Simulation summary

SiO<sub>2</sub>(101) (α-cristobalite, 4.9 single silanols/nm²), loss peak (mostly the O-H stretch of weakly hydrogen-bonded OH bonded to Si) in the infrared difference spectrum (after less before, reacting groups only, field normal to the surface, 20 cm-1 line width) of the step O-H* + HfCl4 → O-HfCl3* + HCl, 1.6 nm² cell / r2SCAN+rVV10 (remark: not checked against measurements; the product may have lower forms) / infrared (IR) absorption intensity lost per simulation cell, as for one line of the same height 36 km/mol